DFT results

crystal; symmetry; method; avg. distance from Ge to its 5 NNs [Å]; avg. distance from Sn to its 5 NNs [Å]
Ba4Sn3Ge9; Cm, No. 8; r2SCAN; 2.847; 2.920